HSE06 predicts that monoclinic La4Gd2O9 (C2/m, no. 12) has a calculated E_gap of 4.94 eV.